Calculated properties

| formula | symmetry | theory | result |
|---|---|---|---|
| Y2Sc4C3S3 | C2/c | DFT (r2SCAN) | effective mass of holes along c* 0.41 m₀; effective hole mass parallel to a 0.46 m₀; effective hole mass parallel to b 0.46 m₀ |
| Sc6Ni5Al | Cmmm | DFT (r2SCAN) | cell volume per atom 16 Å³/atom |
| HfCo2Zn | P4/mmm | DFT (r2SCAN) | computed band gap Eg 0.0 eV |
| La2Pt4CuAs3 | P-4m2 | DFT (r2SCAN) | ħω_p 3.45 eV; root mean square (RMS) electron velocity on the Fermi surface 4.48 ×10⁵ m/s; resistivity–mean free path product (ρλ) 20.0 ×10⁻¹⁶ Ω m²; smallest intraband plasma frequency 1.97 eV; largest intraband plasma frequency 3.99 eV; product of bulk resistivity and mean free path (ρ0λ) along the optimal axis 15.3 ×10⁻¹⁶ Ω m² |